DFT results

formula & system & functional & remark & result \\
\hline
Ru(0001)-(2×2) with 0.25 ML of O in hcp sites & C atom (in C12H9Co2O6; bonded to O and Co, and to Ru of the surface) of reacted dicobalt hexacarbonyl tert-butylacetylene (split into C12H9Co2O6 (on O and Ru) and H (on Ru)), adsorbate coverage of 0.57 per nm² & RPBE ΔSCF on r²SCAN+rVV10 geometries & not checked against measurements; other products may be lower & core-level C 1s binding-energy shift (relative to C bonded to O and Co in gaseous CCTBA, a mean over 6 such atoms, after adding the adsorbate-free surface's work function) -2.40 eV \\
bare Ir(111) surface & C atom (in C5H4; bonded to 2 C, and to 2 Ir of the surface) of the adsorbed product of the step C5H5* → C5H4* + H* (earlier: Cp is adsorbed alone), adsorbate coverage of 0.98 per nm² & PBEsol ΔSCF on r²SCAN+rVV10 geometries & not checked against measurements; the product may have lower forms & core-level C 1s binding-energy shift (relative to C bonded to H and 2 C in gaseous CpH, C-C 1.35 to 1.46 Å, after adding the adsorbate-free surface's work function) -0.46 eV \\
hydroxylated α-cristobalite SiO$_{2}$(101) (single silanols, 4.9 OH/nm²) & C atom (in C6H20HfN3O3Zr; bonded to 3 H and N; one of 6 alike) of the adsorbed product of the step Zr-O-H* + Hf(NMe2)4 → Zr-O-Hf(NMe2)3* + HNMe2 (earlier: ZrCl4 binds at O-H and loses Cl as HCl, then H2O replaces the grafted group's Cl with OH, releasing HCl (three times)), adsorbate coverage of 0.61 per nm² & HSE06 ΔSCF on r²SCAN+rVV10 geometries & not checked against measurements; the product may have lower forms & core-level C 1s binding-energy shift relative to C bonded to 3 H and N in gaseous Hf(NMe2)4, a mean over 8 such atoms -0.17 eV \\
In$_{2}$O$_{3}$(111) (bixbyite, clean surface) & C atom (bonded to 3 H and Si; C-Si 1.85 Å) of intact adsorbed SiMe2(NMe2)2, adsorbate coverage of 0.56 per nm² & r²SCAN ΔSCF on r²SCAN+rVV10 geometries & not checked against measurements & C 1s CLS (ref.: C bonded to 3 H and 1 Si in BDMADMS gas) 0.06 eV; initial-state shift ΔE$_{init}$(C 1s) relative to C bonded to 3 H and Si in a free SiMe2(NMe2)2 molecule 1.15 eV; relaxation part of the C 1s BE shift with respect to C bonded to 3 H and one Si in gas-phase BDMADMS -1.09 eV \\